First-principles data

| Formula | Case | Theory | Remark | Isotropic hyperfine coupling a$_{iso}$(¹H) [MHz] | Smallest-magnitude eigenvalue of the ¹H hyperfine matrix [MHz] | Principal hyperfine parameter A$_{ii}$ of ¹H (second largest in magnitude) [MHz] | ¹H A-tensor principal value (largest by absolute value) [MHz] |
|---|---|---|---|---|---|---|---|
| amorphous In-Zn oxide (In:Zn = 1:2) | H atom (neighbours Zn at 1.79 Å (which has 4 O), Zn at 1.97 Å (4 O), In at 2.18 Å (5 O); nearest O at 2.37 and 2.52 Å) at interstitial H (charge 0; as H on metal; nearest metals Zn at 1.8 Å, Zn at 2.0 Å, In at 2.2 Å, Zn at 3.1 Å and Zn at 3.1 Å) | r2SCAN meta-GGA | a learned potential made the glass; the structure isn't a minimum in HSE06; this form is never the stable one in HSE06 | 606 | 605 | 606 | 609 |
| In-Ga-Zn oxide (amorphous, 1:3:2 metal atomic ratio) | H atom (neighbours Zn at 1.71 Å (which has 4 O), Zn at 1.86 Å (3 O); nearest O at 2.41 and 2.43 Å) with the most spin in its sphere at interstitial H (charge 0; as H on metal; nearest metals Zn at 1.7 Å, Zn at 1.9 Å, Zn at 2.7 Å, In at 2.8 Å and Zn at 2.8 Å) | HSE06 on r²SCAN geometries | a learned potential made the glass; this form is never the stable one in HSE06 | 911 | 909 | 911 | 914 |
| a-GaZnO (Ga:Zn = 1:2) | H atom (neighbours Zn at 1.72 Å (which has 5 O), Ga at 1.95 Å (4 O); nearest O at 2.28 and 2.29 Å) with the most spin in its sphere at interstitial H (charge 0; as H on metal; nearest metals Zn at 1.7 Å, Ga at 1.9 Å, Ga at 2.7 Å, Zn at 2.9 Å and Ga at 2.9 Å) | r2SCAN meta-GGA | a learned potential made the glass; the structure isn't a minimum in HSE06; this form is never the stable one in HSE06 | 872 | 869 | 873 | 875 |
| In-Ga-Zn oxide (amorphous, 2:1:2 metal atomic ratio) | H atom (neighbours Zn at 1.70 Å (which has 4 O); nearest O at 2.32 and 2.50 Å) with the most spin in its sphere at interstitial H (charge 0; as H on metal; nearest metals Zn at 1.7 Å, Zn at 2.8 Å, Ga at 2.9 Å, In at 3.2 Å and In at 3.3 Å) | LAK on r²SCAN geometries | a learned potential made the glass; the structure isn't a minimum in HSE06; this form is never the stable one in HSE06 | 976 | 974 | 975 | 978 |
| a-InGaZnO$_4$ (cooling rate 3 K/ps) | H atom (neighbours Zn at 1.81 Å (which has 4 O), Zn at 2.13 Å (4 O); nearest O at 2.35 and 2.39 Å) with the most spin in its sphere at interstitial H (charge 0; as H on metal; nearest metals Zn at 1.8 Å, Zn at 2.1 Å, In at 2.6 Å, Zn at 2.8 Å and In at 3.1 Å) | r2SCAN meta-GGA | a learned potential made the glass; the structure isn't a minimum in HSE06; this form is never the stable one in HSE06 | 1056 | 1052 | 1054 | 1060 |
| a-GaZnO (Ga:Zn = 2:1) | H atom (neighbours Ga at 1.66 Å (which has 3 O), Zn at 1.80 Å (3 O); nearest O at 2.51 and 2.71 Å) at an O vacancy holding one H (charge 0; as H on metal; the missing O was bonded to 2 Ga and 1 Zn; nearest metals Ga at 1.7 Å, Ga at 2.1 Å, Zn at 2.2 Å, Ga at 3.1 Å and Ga at 3.3 Å) | r2SCAN meta-GGA | not checked against measurements; a learned potential made the glass; it may ionize in a larger cell; this form is never the stable one in HSE06 | 51.5 | 46.0 | 46.2 | 62.3 |
| In-Ga-Zn oxide (amorphous, 1:1:4 metal atomic ratio) | H atom (neighbours Zn at 1.80 Å (which has 3 O), Zn at 1.83 Å (3 O), Zn at 1.99 Å (3 O); nearest O at 2.68 and 2.71 Å; H at 2.27 Å) at an O vacancy holding two H (charge +1; as two H on metals; the missing O was bonded to 1 In and 3 Zn; nearest metals Zn at 1.8 Å, Zn at 1.9 Å, Zn at 2.1 Å, In at 2.6 Å and Ga at 3.2 Å) | HSE06 on r²SCAN geometries | a learned potential made the glass; this form is never the stable one in HSE06 | 299 | 297 | 297 | 304 |
| In-Ga-Zn oxide (amorphous, 2:1:3 metal atomic ratio) | H atom (neighbours Zn at 1.71 Å (which has 3 O), Zn at 1.78 Å (4 O), Zn at 2.05 Å (4 O); nearest O at 2.52 and 2.60 Å) at interstitial H (charge 0; as H on metal; nearest metals Zn at 1.7 Å, Zn at 1.8 Å, Zn at 2.1 Å, Zn at 3.5 Å and Ga at 3.5 Å) | r2SCAN meta-GGA | a learned potential made the glass; the structure isn't a minimum in HSE06; this form is never the stable one in HSE06 | 413 | 412 | 414 | 414 |